Relaxed structures from a DFT study of interstitial C near the interface of amorphous Al2O3 on amorphous InGaZn4O7

They can include metastable forms and reference structures, such as a clean host or a free molecule. Learned potentials proposed many of the starting structures, and made any amorphous part.

A periodic cell (Al52CGa11In11O155Zn44, charge +2), relaxed in r2SCAN:
274
Lattice="11 0 0 0 11 0 0 0 25.5228" pbc="T T T"
Al 3.689 1.455 0.028
Zn 0.585 1.313 0.296
Al 10.703 4.565 0.326
O 8.629 7.734 0.275
Zn 5.139 8.622 0.427
Ga 6.649 0.47 0.545
O 6.095 4.378 0.52
Zn 2.196 7.078 0.463
Zn 10.558 7.934 0.609
O 6.991 9.687 0.581
O 3.264 8.892 0.792
In 7.788 5.734 0.899
O 2.98 5.643 1.416
Zn 8.673 2.199 1.545
O 6.063 7.201 1.468
O 4.079 1.949 1.678
O 10.486 1.524 1.892
O 10.899 4.46 2.114
O 0.913 7.621 2.122
O 6.881 1.323 2.151
In 7.762 8.437 2.188
O 7.913 3.845 2.287
Zn 4.488 6.492 2.388
In 5.797 3.181 2.485
Zn 1.392 5.661 2.607
O 8.703 6.554 2.667
Zn 2.447 8.94 2.696
O 1.766 10.729 2.884
Zn 10.83 10.851 2.869
Ga 3.126 0.993 3.021
O 9.588 9.343 2.962
Zn 0.394 2.783 3.189
O 4.905 4.886 3.388
Zn 10.553 7.702 3.636
O 3.839 7.899 3.636
O 6.988 9.583 3.695
O 4.446 0.002 3.812
O 2.24 2.462 3.779
In 9.024 4.784 3.799
Zn 6.363 0.576 3.905
O 5.531 2.482 4.486
O 1.996 5.472 4.471
Zn 5.295 8.939 4.491
Ga 8.702 10.014 4.628
O 10.335 0.149 4.82
O 10.309 3.339 4.772
In 3.446 3.853 4.751
Zn 5.765 5.775 4.903
O 0.977 8.388 4.899
O 10.044 6.276 5.081
Zn 2.652 7.307 5.109
O 7.727 0.426 5.39
O 7.601 5.046 5.372
Zn 0.987 10.301 5.443
O 6.387 7.415 5.609
Zn 4.349 0.569 5.695
In 0.463 4.819 5.813
O 9 8.603 5.761
Zn 9.493 1.575 5.946
Ga 8.153 6.881 5.976
O 2.506 0.265 6.201
O 4.698 4.667 6.15
O 5.074 9.782 6.229
In 6.497 3.253 6.256
O 1.941 3.581 6.684
In 10.786 7.912 6.683
O 3.327 7.727 6.857
Zn 6.682 10.804 6.942
O 5.455 1.457 7.077
Zn 1.603 1.659 7.078
O 8.258 2.47 7.166
Zn 5.434 8.181 7.299
O 0.819 9.53 7.437
Zn 2.95 9.613 7.395
O 0.657 6.147 7.486
O 10.777 1.492 7.6
O 8.839 6.938 7.763
Zn 4.728 5.115 8.034
O 6.284 4.021 8.277
Zn 2.43 6.806 8.258
O 6.799 9.572 8.425
Zn 4.288 1.186 8.598
Zn 9.763 2.87 8.557
Ga 2.033 3.848 8.556
O 5.645 6.753 8.565
Zn 0.099 10.851 8.654
Zn 7.048 2.322 8.813
O 2.631 2.137 8.935
Zn 7.327 5.614 8.918
Zn 10.284 5.722 8.975
O 3.908 10.302 8.951
O 3.164 5.132 9.179
In 8.399 8.512 9.236
O 8.835 4.472 9.344
O 0.44 3.994 9.425
O 9.575 10.157 9.705
O 2.376 7.752 9.871
O 5.737 1.377 9.957
O 8.614 2.037 10.078
Zn 5.729 10.214 10.076
O 10.439 7.172 10.252
O 1.21 10.981 10.264
Zn 5.545 7.286 10.418
O 7.549 7.054 10.455
In 2.88 9.618 10.709
Ga 8.6 0.372 10.836
In 2.174 1.707 11.003
Ga 8.453 3.676 11.103
Ga 1.083 7.282 11.055
Zn 3.479 5.119 11.237
O 6.629 3.912 11.334
O 4.793 8.845 11.275
O 7.242 10.292 11.308
Ga 5.448 2.475 11.385
Zn 0.437 4.392 11.384
Zn 10.839 10.027 11.43
O 3.752 3.2 11.618
O 3.496 0.323 11.841
O 9.634 4.94 11.833
Zn 9.004 6.931 11.758
O 1.705 5.78 12.038
O 4.949 6.138 11.951
O 1.202 8.82 12.061
O 9.79 0.419 12.225
O 0.757 2.665 12.187
O 9.389 8.621 12.675
Zn 6.482 5.306 12.753
O 8.456 2.634 12.851
Zn 4.732 7.825 12.992
Zn 7.743 9.561 13.021
O 5.66 1.609 13.112
Ga 10.194 1.999 13.15
Al 4.156 0.518 13.432
O 8.001 6.196 13.624
Zn 0.006 8.563 13.686
Zn 9.668 5.257 13.782
Zn 4.281 3.292 13.929
O 2.995 7.513 13.863
Al 1.978 6.066 13.991
Ga 7.107 2.441 14.072
Zn 1.608 2.634 14.158
O 2.691 4.425 14.214
O 0.202 6.636 14.213
O 6.317 8.247 14.16
O 6.168 4.075 14.318
O 4.229 9.946 14.317
O 0.233 1.223 14.412
O 3.255 1.637 14.364
O 10.47 3.677 14.38
O 7.167 10.588 14.588
Al 2.85 8.902 14.914
O 1.224 9.59 14.853
Al 7.589 7.27 14.977
Al 5.772 9.691 15.261
Al 0.339 10.965 15.541
O 7.761 1.873 15.713
O 9.078 7.769 15.826
Al 8.102 0.168 15.924
O 9.675 10.391 15.915
Al 5.86 4.737 16.04
O 4.361 5.719 15.984
O 1.81 6.021 15.988
Al 0.138 6.689 16.038
O 4.527 3.266 16.103
Al 10.696 3.736 16.094
Al 2.947 4.437 16.097
O 1.45 3.248 16.235
O 6.932 6.319 16.32
O 5.257 0.087 16.54
O 10.047 5.383 16.569
O 3.19 8.404 16.571
O 6.416 8.898 16.733
Al 4.712 1.729 16.934
Al 9.712 8.947 16.935
O 7.308 4.095 17.027
O 0.817 0.482 17.08
O 0.305 8.172 17.068
O 9.797 2.797 17.216
Al 3.47 6.522 17.344
Al 1.535 1.963 17.476
Al 7.888 2.457 17.497
Al 8.42 5.401 17.453
O 7.709 0.075 17.691
Al 6.411 7.494 17.841
Al 1.901 8.654 17.778
O 3.208 1.486 17.862
O 3.057 4.736 17.89
Al 6.053 10.292 17.989
O 6.031 2.247 18.076
O 4.998 6.582 18.411
O 2.382 7.205 18.605
O 9.365 9.35 18.637
O 7.769 6.628 18.668
O 2.162 10.007 18.836
O 1.013 2.933 18.866
O 9.124 4.572 19.034
O 8.708 1.912 19.104
Al 10.12 3.054 19.058
O 5.93 8.867 19.094
Al 8.89 0.136 19.215
Al 3.248 0.348 19.233
O 5.018 0.198 19.397
Al 2.354 4.17 19.357
Al 5.459 3.001 19.509
O 3.736 3.009 20.006
Al 5.083 5.965 20.043
Al 9.877 8.343 19.986
O 6.197 4.566 20.073
O 1.063 5.283 20.051
Al 8.224 5.609 20.119
O 0.609 8.373 20.149
O 10.59 0.217 20.241
Al 1.959 6.971 20.302
Al 1.08 10.107 20.378
O 7.681 10.9 20.522
O 3.462 5.629 20.584
Al 4.984 8.693 20.576
O 9.395 6.797 20.716
O 2.317 0.415 20.762
Al 6.056 0.438 20.918
O 10.501 2.996 20.933
O 3.251 8.392 20.977
O 5.996 2.244 21.056
O 5.791 7.165 21.195
Al 0.482 4.371 21.405
O 9.215 9.109 21.454
Al 10.752 1.391 21.652
O 5.302 10.003 21.683
Al 3.831 2.758 21.795
O 7.886 5.091 21.844
Al 6.505 3.84 21.899
O 2.174 3.715 22.017
O 1.766 6.697 22.123
Al 8.37 10.508 22.145
Al 9.076 7.537 22.285
O 4.774 4.159 22.433
Al 3.245 5.403 22.427
O 0.859 10.082 22.388
Al 2.329 0.306 22.553
O 9.309 1.011 22.587
O 3.931 1.198 22.63
Al 2.891 8.121 22.743
O 10.605 4.953 22.847
O 1.081 1.62 22.927
O 6.837 0.357 22.951
O 4.122 6.862 23.145
Al 5.867 7.197 23.082
O 7.629 3.197 23.208
O 7.653 7.464 23.248
Al 8.873 4.525 23.294
O 10.471 7.65 23.325
Al 5.084 10.575 23.389
O 3.252 9.889 23.48
Al 7.982 1.56 23.633
Al 10.676 9.411 23.59
Al 0.776 6.417 23.663
Al 1.661 3.215 23.797
O 8.888 9.795 23.802
O 2.149 5.092 23.965
O 5.808 8.832 24.052
O 1.908 7.934 24.265
O 6.199 5.813 24.441
Al 7.692 8.751 24.617
O 3.148 2.849 24.692
O 5.084 0.46 25.04
O 0.417 3.14 25.089
O 9.068 4.683 25.079
C 5.449 5.021 25.121
Al 2.182 9.65 25.07
O 0.33 9.665 25.236
O 8.078 1.409 25.346
Zn 3.531 4.672 25.312
O 0.308 6.165 25.419
O 2.252 0.423 25.462

A periodic cell (Al52CGa11In11O155Zn44), relaxed in r2SCAN:
274
Lattice="11 0 0 0 11 0 0 0 25.5228" pbc="T T T"
Al 3.604 1.336 0.038
Zn 0.552 1.325 0.236
C 5.603 3.837 0.217
Zn 2.971 4.405 0.23
O 8.558 7.769 0.155
O 4.929 4.903 0.302
Al 10.68 4.58 0.355
Zn 10.496 7.93 0.442
Zn 5.074 8.62 0.379
Ga 6.656 0.517 0.528
Zn 2.151 7.082 0.495
In 7.649 5.864 0.638
O 7.008 9.741 0.569
O 3.193 8.887 0.804
Zn 8.614 2.319 1.438
O 6.015 7.202 1.437
O 2.774 5.67 1.6
O 3.854 1.793 1.713
O 10.429 1.567 1.84
O 7.8 4.025 2.042
O 10.809 4.48 2.149
O 0.792 7.684 2.095
In 7.705 8.479 2.134
O 6.966 1.287 2.172
In 5.701 3.111 2.382
Zn 4.45 6.451 2.353
O 8.719 6.651 2.577
Zn 1.179 5.79 2.71
Zn 2.353 8.918 2.668
Zn 10.689 10.917 2.842
O 9.48 9.409 2.972
Ga 3.001 0.935 3.095
O 1.629 10.675 3.058
Zn 0.312 2.794 3.19
O 4.806 4.865 3.394
Zn 10.406 7.728 3.56
O 3.765 7.879 3.615
In 8.918 4.838 3.651
O 6.904 9.551 3.704
O 2.131 2.438 3.844
O 4.375 10.97 3.846
Zn 6.309 0.566 3.871
O 5.533 2.459 4.415
O 1.863 5.485 4.52
Zn 5.202 8.941 4.473
Ga 8.619 10.014 4.635
O 10.169 3.368 4.722
In 3.34 3.889 4.71
O 10.263 0.165 4.826
Zn 5.684 5.758 4.874
O 0.882 8.369 4.855
O 9.912 6.295 5.074
Zn 2.574 7.308 5.09
O 7.526 5.02 5.278
Zn 0.984 10.312 5.288
O 7.651 0.417 5.404
O 6.322 7.379 5.614
Zn 4.308 0.565 5.705
In 0.309 4.81 5.815
O 8.907 8.628 5.811
Zn 9.421 1.573 5.934
Ga 8.099 6.856 5.941
O 4.622 4.622 6.134
O 2.45 0.263 6.176
In 6.452 3.242 6.194
O 5.006 9.758 6.24
In 10.733 7.942 6.628
O 1.816 3.589 6.677
O 3.254 7.714 6.84
Zn 6.617 10.78 6.937
Zn 1.529 1.656 7.027
O 5.409 1.46 7.065
O 8.213 2.491 7.151
Zn 5.36 8.149 7.279
O 0.785 9.523 7.419
Zn 2.883 9.613 7.378
O 0.561 6.169 7.467
O 10.717 1.49 7.602
O 8.727 6.891 7.757
Zn 4.676 5.101 8.01
O 6.253 4.034 8.229
Zn 2.349 6.792 8.236
O 6.741 9.58 8.437
Ga 1.977 3.836 8.537
Zn 4.243 1.189 8.59
Zn 9.717 2.874 8.551
O 5.583 6.744 8.563
Zn 0.068 10.841 8.631
Zn 7.002 2.34 8.787
O 2.572 2.121 8.897
Zn 7.295 5.623 8.87
O 3.857 10.304 8.934
Zn 10.235 5.729 8.971
O 3.109 5.126 9.151
In 8.347 8.505 9.188
O 0.394 4.003 9.423
O 8.792 4.474 9.35
O 9.53 10.144 9.68
O 5.702 1.387 9.941
O 2.351 7.736 9.856
O 8.569 2.043 10.069
Zn 5.693 10.225 10.08
O 10.421 7.164 10.259
O 1.17 10.969 10.254
O 7.522 7.068 10.446
Zn 5.517 7.276 10.412
In 2.847 9.609 10.691
Ga 8.572 0.373 10.812
In 2.15 1.696 10.98
Ga 8.428 3.681 11.106
Ga 1.07 7.27 11.056
Zn 3.465 5.109 11.231
O 6.607 3.909 11.342
O 4.764 8.843 11.257
O 7.202 10.329 11.322
Ga 5.418 2.479 11.383
Zn 0.413 4.401 11.379
Zn 10.791 9.989 11.407
O 3.714 3.187 11.521
O 3.486 0.314 11.817
O 9.611 4.941 11.838
Zn 8.977 6.948 11.752
O 1.699 5.776 12.042
O 4.935 6.136 11.957
O 1.194 8.816 12.045
O 9.779 0.426 12.185
O 0.731 2.665 12.157
O 9.405 8.653 12.649
Zn 6.476 5.309 12.764
O 8.457 2.643 12.87
Zn 4.74 7.843 12.987
Zn 7.746 9.581 13.013
O 5.644 1.621 13.117
Ga 10.188 1.988 13.127
Al 4.128 0.533 13.414
O 8.008 6.233 13.603
Zn 0.016 8.59 13.69
Zn 9.671 5.279 13.79
O 3.009 7.534 13.865
Zn 4.315 3.269 14.034
Al 2.001 6.074 14.005
Ga 7.116 2.423 14.1
Zn 1.583 2.686 14.132
O 6.349 8.322 14.097
O 2.728 4.432 14.205
O 0.215 6.671 14.211
O 3.206 1.665 14.295
O 6.191 4.073 14.318
O 4.235 9.982 14.327
O 0.216 1.243 14.404
O 10.526 3.72 14.378
O 7.217 10.639 14.59
O 1.247 9.621 14.832
Al 2.866 8.917 14.933
Al 7.583 7.315 14.961
Al 5.796 9.761 15.242
Al 0.378 10.998 15.546
O 7.807 1.89 15.747
O 9.062 7.819 15.831
O 9.722 10.417 15.939
Al 8.139 0.182 15.959
Al 5.899 4.776 16.039
O 4.354 5.703 15.982
O 1.82 6.01 15.962
Al 0.184 6.713 16.038
O 4.596 3.253 16.137
Al 10.761 3.766 16.097
Al 2.966 4.445 16.117
O 1.499 3.255 16.238
O 6.837 6.369 16.222
O 5.335 0.16 16.538
O 10.106 5.411 16.567
O 3.197 8.412 16.58
O 6.381 8.9 16.687
O 7.397 4.148 16.966
Al 9.743 8.965 16.958
O 0.909 0.528 17.056
Al 4.841 1.786 17.08
O 0.343 8.188 17.063
O 9.855 2.851 17.23
Al 3.523 6.501 17.387
Al 1.624 1.995 17.509
Al 7.962 2.526 17.512
Al 8.543 5.373 17.512
O 7.745 0.022 17.709
Al 6.431 7.459 17.784
Al 1.935 8.653 17.824
O 3.291 1.53 17.915
O 3.07 4.738 17.9
Al 6.089 10.247 17.963
O 6.169 2.326 18.187
O 5.037 6.55 18.416
O 7.791 6.602 18.555
O 2.438 7.199 18.619
O 9.49 9.437 18.654
O 2.236 10.038 18.833
O 1.101 2.943 18.903
O 8.785 1.904 19.093
Al 10.202 3.072 19.084
O 9.186 4.58 19.069
O 5.995 8.82 19.067
Al 8.947 0.141 19.225
Al 3.34 0.35 19.238
O 5.096 0.126 19.31
Al 2.517 4.187 19.448
Al 5.745 3.091 19.703
O 6.468 4.683 20.042
Al 10.03 8.515 20.047
O 3.941 3.102 20.052
O 1.154 5.291 20.064
Al 8.208 5.632 20.128
Al 5.207 5.926 20.062
O 0.754 8.412 20.141
O 10.697 0.245 20.24
Al 2.054 6.959 20.331
O 9.355 7.009 20.438
Al 1.208 10.143 20.416
O 7.764 10.797 20.546
O 3.582 5.583 20.619
Al 5.058 8.644 20.564
Al 6.111 0.34 20.841
O 2.469 0.427 20.791
O 10.545 3.019 20.924
O 3.332 8.335 20.979
O 5.879 2.054 21.131
O 5.877 7.152 21.171
Al 0.6 4.339 21.403
Al 10.755 1.415 21.646
O 9.55 9.188 21.637
O 5.311 9.989 21.66
Al 4.206 2.628 21.804
O 2.235 3.722 22.016
O 8.41 5.561 21.992
O 1.86 6.643 22.14
Al 9.046 7.308 22.166
Al 8.408 10.459 22.218
O 0.967 10.072 22.361
O 9.266 1.082 22.511
Al 3.316 5.33 22.501
Al 2.358 0.311 22.592
O 4.743 4.087 22.721
O 3.949 1.164 22.79
Al 3.007 8.052 22.757
O 1.068 1.622 22.922
O 10.823 4.784 22.944
O 6.857 0.312 23.003
O 7.645 7.976 22.969
Al 6.007 7.206 23.063
O 7.672 3.341 23.242
O 4.246 6.809 23.153
Al 9.011 4.579 23.292
O 10.453 7.483 23.262
Al 10.624 9.306 23.363
Al 5.086 10.571 23.389
Al 7.948 1.633 23.543
O 3.282 9.83 23.481
Al 1.656 3.23 23.735
Al 0.842 6.355 23.663
Al 6.16 4.188 23.771
O 8.978 9.944 23.896
O 2.229 5.071 24.044
O 6.663 5.835 24.11
O 5.764 8.85 24.101
O 1.977 7.841 24.249
Al 7.693 8.906 24.543
O 3.067 2.781 24.776
Al 2.127 9.569 24.987
O 5.058 0.427 25.09
O 0.473 3.178 25.149
O 9.096 4.707 25.088
O 0.306 9.521 25.072
O 8.012 1.511 25.276
O 2.152 0.336 25.394
O 0.331 6.152 25.433

A periodic cell (Al52CGa11In11O155Zn44, charge +1, net moment 1 μB), relaxed in r2SCAN:
274
Lattice="11 0 0 0 11 0 0 0 25.5228" pbc="T T T"
Al 3.565 1.382 0.022
Zn 3.487 4.371 0.063
O 5.463 3.881 0.186
O 8.542 7.773 0.161
Zn 0.486 1.345 0.299
Ga 6.652 0.573 0.364
Al 10.66 4.609 0.437
Zn 2.214 7.034 0.44
Zn 5.057 8.655 0.354
Zn 10.495 7.913 0.476
O 7.043 9.81 0.526
In 7.551 5.857 0.693
O 3.184 8.885 0.781
O 2.966 5.616 1.44
O 5.982 7.253 1.415
O 3.88 1.93 1.672
Zn 8.612 2.389 1.749
O 6.821 1.409 2.014
O 10.422 1.615 2.014
O 0.869 7.638 2.107
In 7.736 8.516 2.104
O 7.702 4.044 2.166
O 10.806 4.539 2.225
In 5.633 3.236 2.293
Zn 4.444 6.548 2.39
O 8.647 6.643 2.547
Zn 1.351 5.737 2.628
Zn 2.369 8.953 2.655
Zn 10.753 10.917 2.902
O 9.531 9.405 2.966
O 1.682 10.726 2.988
Ga 3.031 1 3.054
Zn 0.35 2.838 3.271
O 4.833 4.921 3.354
Zn 10.497 7.752 3.572
O 3.782 7.942 3.624
O 6.931 9.631 3.634
In 8.944 4.907 3.695
O 4.398 0.032 3.797
Zn 6.303 0.653 3.799
O 2.177 2.477 3.847
O 5.53 2.537 4.367
Zn 5.257 8.986 4.449
O 1.941 5.508 4.483
Ga 8.626 10.052 4.613
In 3.404 3.894 4.733
O 10.184 3.416 4.776
O 10.278 0.175 4.858
Zn 5.733 5.787 4.854
O 0.917 8.414 4.881
O 9.962 6.357 5.047
Zn 2.601 7.351 5.098
O 7.653 0.489 5.324
O 7.563 5.078 5.321
Zn 0.972 10.332 5.387
O 6.336 7.437 5.567
Zn 4.31 0.582 5.673
In 0.374 4.869 5.798
O 8.909 8.677 5.8
Zn 9.446 1.61 5.938
Ga 8.104 6.919 5.946
O 4.674 4.68 6.122
O 2.468 0.29 6.19
In 6.471 3.264 6.188
O 5.047 9.805 6.203
In 10.726 7.968 6.648
O 1.868 3.627 6.67
O 3.285 7.757 6.846
Zn 6.644 10.847 6.897
O 5.401 1.502 7.026
Zn 1.562 1.697 7.043
O 8.213 2.482 7.157
Zn 5.384 8.205 7.264
O 0.79 9.553 7.428
Zn 2.893 9.641 7.393
O 0.595 6.199 7.459
O 10.745 1.524 7.601
O 8.776 6.949 7.746
Zn 4.716 5.147 8.004
O 6.279 4.063 8.225
Zn 2.379 6.824 8.236
O 6.765 9.637 8.401
Ga 2.013 3.868 8.539
O 5.631 6.791 8.537
Zn 4.268 1.213 8.574
Zn 9.738 2.896 8.551
Zn 0.083 10.879 8.645
Zn 7.025 2.374 8.8
O 2.599 2.15 8.902
Zn 7.329 5.646 8.868
O 3.88 10.329 8.93
Zn 10.272 5.746 8.975
O 3.149 5.156 9.146
In 8.344 8.55 9.192
O 8.821 4.491 9.342
O 0.429 4.032 9.423
O 9.556 10.163 9.683
O 5.724 1.403 9.931
O 2.375 7.754 9.861
O 8.596 2.058 10.074
Zn 5.71 10.247 10.066
O 10.454 7.171 10.267
O 1.19 10.987 10.261
O 7.548 7.083 10.432
Zn 5.54 7.293 10.4
In 2.867 9.627 10.691
Ga 8.592 0.386 10.815
In 2.17 1.714 10.985
Ga 8.449 3.691 11.108
Ga 1.099 7.281 11.065
Zn 3.488 5.122 11.222
O 4.785 8.857 11.248
O 6.625 3.913 11.335
O 7.232 10.312 11.299
Ga 5.437 2.481 11.384
Zn 0.435 4.409 11.385
Zn 10.812 9.997 11.416
O 3.737 3.202 11.544
Zn 9.002 6.952 11.741
O 3.513 0.33 11.807
O 9.63 4.949 11.838
O 4.957 6.148 11.939
O 1.724 5.782 12.049
O 1.216 8.827 12.057
O 9.787 0.424 12.198
O 0.742 2.669 12.163
O 9.422 8.644 12.657
Zn 6.486 5.309 12.758
O 8.466 2.646 12.875
Zn 4.741 7.848 12.972
Zn 7.761 9.575 13.005
O 5.66 1.614 13.115
Ga 10.196 1.99 13.133
Al 4.139 0.533 13.413
O 8.014 6.225 13.604
Zn 0.031 8.577 13.698
Zn 9.681 5.284 13.791
O 3.025 7.526 13.878
Zn 4.314 3.269 14.004
Al 2.022 6.069 14.008
Ga 7.122 2.422 14.101
Zn 1.587 2.681 14.137
O 6.345 8.302 14.097
O 2.732 4.428 14.223
O 0.244 6.657 14.238
O 3.211 1.664 14.287
O 6.189 4.069 14.313
O 4.234 9.976 14.319
O 0.216 1.247 14.421
O 10.526 3.72 14.379
O 7.221 10.612 14.593
O 1.251 9.616 14.846
Al 2.871 8.914 14.939
Al 7.578 7.301 14.96
Al 5.793 9.738 15.227
Al 0.383 10.994 15.555
O 7.797 1.871 15.754
O 9.038 7.822 15.833
Al 8.138 0.165 15.959
Al 5.9 4.75 16.037
O 4.37 5.69 16.004
O 1.855 6.002 16.01
O 9.729 10.417 15.959
O 4.593 3.238 16.131
Al 10.748 3.757 16.096
Al 2.985 4.418 16.127
Al 0.212 6.683 16.061
O 1.491 3.259 16.249
O 6.871 6.341 16.247
O 5.312 0.154 16.531
O 10.096 5.404 16.576
O 3.199 8.402 16.589
O 6.328 8.868 16.686
O 7.387 4.122 16.964
Al 9.743 8.947 16.951
O 0.924 0.518 17.066
Al 4.832 1.781 17.089
O 0.34 8.17 17.064
O 9.859 2.824 17.23
Al 3.502 6.48 17.386
Al 1.613 1.998 17.509
Al 7.949 2.51 17.514
Al 8.496 5.391 17.487
O 7.716 10.98 17.704
Al 6.402 7.442 17.797
Al 1.931 8.634 17.818
O 3.279 1.552 17.936
O 3.1 4.694 17.927
Al 6.047 10.224 17.931
O 6.153 2.321 18.207
O 5.013 6.533 18.445
O 7.754 6.586 18.59
O 2.415 7.171 18.624
O 9.465 9.383 18.651
O 2.219 10.008 18.845
O 1.106 2.931 18.924
O 9.15 4.552 19.048
O 8.774 1.861 19.086
Al 10.183 3.057 19.061
O 5.926 8.821 19.067
Al 8.917 0.088 19.21
Al 3.284 0.356 19.242
O 5.049 0.148 19.288
Al 2.51 4.168 19.461
Al 5.779 3.041 19.759
O 6.466 4.649 20.088
O 1.14 5.269 20.083
Al 8.189 5.578 20.136
Al 5.194 5.881 20.074
O 0.705 8.375 20.139
Al 9.976 8.457 20.051
O 10.657 0.21 20.225
O 4.008 3.006 20.176
Al 1.989 6.956 20.328
Al 1.155 10.114 20.4
O 9.329 6.939 20.478
Al 4.991 8.579 20.549
O 7.724 10.657 20.51
O 3.574 5.514 20.646
Al 6.073 0.211 20.745
O 2.379 0.432 20.774
O 10.505 3.03 20.897
O 3.267 8.303 20.975
O 6.321 1.981 21.084
O 5.831 7.12 21.189
Al 0.556 4.324 21.413
Al 10.686 1.416 21.597
O 9.525 9.139 21.64
O 5.236 9.942 21.628
Al 3.827 2.77 21.952
O 2.205 3.692 22.043
O 8.431 5.455 22.051
O 1.821 6.618 22.147
O 9.059 1.169 22.241
Al 9.024 7.236 22.2
Al 8.387 10.432 22.212
O 0.94 10.03 22.353
Al 7.457 1.874 22.455
Al 3.291 5.4 22.53
Al 2.29 0.318 22.569
O 3.935 1.165 22.668
O 4.69 4.097 22.816
Al 2.941 8.097 22.754
O 0.972 1.622 22.907
O 6.789 0.296 22.962
O 10.848 4.649 23.03
O 7.624 7.898 22.998
Al 5.962 7.215 23.085
O 4.195 6.866 23.172
O 10.435 7.426 23.273
Al 5.036 10.577 23.344
O 7.495 3.322 23.441
Al 8.973 4.509 23.403
Al 10.605 9.257 23.358
O 3.233 9.872 23.485
Al 0.843 6.351 23.704
Al 1.517 3.303 23.818
O 8.956 9.916 23.845
Al 5.983 4.221 24.04
O 2.26 5.094 24.073
O 5.753 8.885 24.081
O 6.511 5.872 24.224
O 1.934 7.865 24.239
Al 7.686 8.891 24.535
O 3.005 2.741 24.647
O 9.508 1.158 24.86
O 5.014 0.471 25.03
Al 2.082 9.595 25.017
O 0.265 9.508 25.076
O 9.056 4.719 25.169
O 0.457 3.21 25.271
C 8.52 1.477 25.415
O 2.116 0.356 25.475
O 0.328 6.155 25.46
